First-principles data

A Xe atom (bonded to 2 F) of intact adsorbed XeF2 on bare m-HfO2(001) surface (surface coverage 0.95 nm⁻²) was studied in r²SCAN+rVV10 (remark: the surface is metastable, as it has a lower form; at best metastable, as a reacted form is lower), where its minimum Xe–F bond length equals 1.97 Å, its largest bond length d(Xe–F) equals 2.11 Å and its height above the topmost non-hydrogen atom of the adsorbate-free surface equals 2.5 Å.